Computed values

Compound	System	Functional	Remark	Work function with the adsorbate [eV]
bare Ru(0001)	intact adsorbed CF3, coverage 0.99 per nm²	r2SCAN on r2SCAN+rVV10 geometries	-	5.27
bare TiN(100) surface	reacted SF6 (split into F2S (with no bond to the surface) and 4 × F (on Ti)), coverage 0.86 per nm²	r2SCAN on r2SCAN+rVV10 geometries	other products may be lower	5.13